{"formula": "SrPd₂InGe", "sg": "P4/nmm", "xc": "r2SCAN", "mean Bader charge (Sr) [e]": 1.42, "mean Bader charge (Pd) [e]": -0.79, "mean Bader charge (In) [e]": 0.19, "mean Bader charge (Ge) [e]": -0.03}
{"formula": "Na₄In₃AlS₈", "sg": "R3̄m", "xc": "r2SCAN", "computed band gap [eV]": 2.24}
{"formula": "BiTe2Br4", "sg": "P-1", "xc": "r2SCAN+rVV10", "elastic constant (C24) [GPa]": -3.3, "elastic constant (C25) [GPa]": -0.3, "elastic constant (C26) [GPa]": -0.8, "elastic constant (C34) [GPa]": 1.2, "elastic constant (C35) [GPa]": -0.4, "elastic constant (C36) [GPa]": 0.9}
{"formula": "CaZn", "sg": "Cmcm", "xc": "r2SCAN", "reflectance (450 nm) [%]": 65, "reflectance (550 nm) [%]": 71, "reflectance (633 nm) [%]": 76, "reflectance (650 nm) [%]": 76}